First-principles data

near-interface oxygen vacancy in a-HfO2/a-In3GaZn2O8 (0.5 Å into the amorphous In3GaZn2O8 from interface 1, total charge +1, reaction: H in the O vacancy → the vacancy + H on a nearby anion) was studied in r2SCAN + transition-state theory with a kT/h prefactor (remark: one path at one site in one model; the products have a lower arrangement; not checked against measurements), where its log10 of the ZPE-corrected reverse rate constant in s⁻¹ at 125 °C equals -0.9 and its log10 of the ZPE-corrected reverse rate constant in s⁻¹ at 400 °C equals 4.9. Within RPBE + transition-state theory with a kT/h prefactor, a threefold-coordinated Si atom with one dangling bond and three O neighbours, near the interface between SiO2 and Si0.75Ge0.25(001) strained to the Si lattice (3.6 Å into the amorphous SiO2 from interface 2, total charge 0, reaction: Si• + HCl → Si-Cl + H) (remark: one path at one site in one model; the released atom ends up bonded, not free; an end point may not be fully relaxed; more than one step, with one saddle converged; not checked against measurements) is found to have a log10 of the ZPE-corrected reverse rate constant in s⁻¹ at 125 °C of -6.0 and a log10 of the ZPE-corrected reverse rate constant in s⁻¹ at 400 °C of 1.9. Si dangling bond with two N and one O back bonds near the Si(001)/Si4O5N2 interface (4.1 Å into the amorphous Si4O5N2 from interface 1, total charge 0, reaction: Si-H → bare Si + H on a nearby anion) was studied in r2SCAN + transition-state theory with a kT/h prefactor (remark: one path at one site in one model; an end point may not be fully relaxed; more than one step, with one saddle converged; not checked against measurements), where its log10 of the ZPE-corrected reverse rate constant in s⁻¹ at 125 °C equals -1.7 and its log10 of the ZPE-corrected reverse rate constant in s⁻¹ at 400 °C equals 4.5. regular O atom near the a-SiO2/a-InGaZnO4 interface (1.2 Å into the amorphous InGaZnO4 from interface 2, total charge +1, reaction: O-H → H on another O, sought towards the channel's middle) was studied in HSE06 + transition-state theory with a kT/h prefactor (remark: one path at one site in one model; not checked against measurements), where its log10 of the ZPE-corrected reverse rate constant in s⁻¹ at 125 °C equals 10.0 and its log10 of the ZPE-corrected reverse rate constant in s⁻¹ at 400 °C equals 11.4.